First-principles data

With PBEsol, we obtain for CdZnO2 (space group R3m) (+0.5% biaxial strain in the (0001) plane) a cell length a of 3.371 angstrom, a lattice parameter c of 16.89 angstrom, a crystallographic density Dx of 6.288 g/cm^3, a mean NN distance of 2.015 angstrom, a shortest center-to-vertex distance in the Cd coordination polyhedron of 2.155 angstrom and a longest center-to-vertex distance in the Cd coordination polyhedron of 2.184 angstrom.
With PET-MAD-S 1.6 (machine-learned potential), we obtain for Ti7CN6 (space group #166) (-2.4% uniaxial strain along [1-100]) a strain energy per atom of 6.427 meV per atom and an axial stress under uniaxial loading (tensile positive) of -8.907 GPa.